Simulation summary

With PBEsol ΔSCF on r²SCAN geometries, we obtain for interstitial C in alpha-Al2O3 (R-3c) (charge +2, atom: Al with 5 O at 1.84 to 2.04 Å and 1 C at 1.98 Å, 2.0 Å from the defect) (remark: such values missed their lab check, which had only other elements; metastable, as the same atoms form a lower defect) a core-level Al 2p binding-energy shift (relative to the perfect crystal) of 0.31 eV.

Calculations on Al(i) in aluminum nitride (AlN) (charge -1, atom: Al with 1 N at 1.80 Å and 5 Al at 2.18 to 2.59 Å, part of the defect) with HSE06 ΔSCF on r²SCAN geometries (remark: such values missed their lab check, which had only other elements) yield a core-level Al 2p binding-energy shift (relative to the perfect crystal) of -2.92 eV.

Calculations on an Al atom (bonded to 4 O at 1.78 to 1.88 Å; 2.0 Å from the defect's centre; 4.9 Å into the amorphous Al2O3 from the interface at the Ga face (0001) of Al0.25Ga0.75N) at an O vacancy (charge 0; 3.9 Å into the amorphous Al2O3 from the interface at the N face (000-1) of Al0.25Ga0.75N) in a stack of Al2O3 on (0001) Al0.25Ga0.75N with HSE06 ΔSCF (remark: atoms' shifts narrowly missed their lab check; one small model of the interface; the glass has partly ordered; the frozen core made Al's shifts 12% off in test molecules; includes this model's interface dipole) yield a core-level Al 2p binding-energy shift (relative to the mean line inside the Al0.25Ga0.75N without the defect) of 0.64 eV.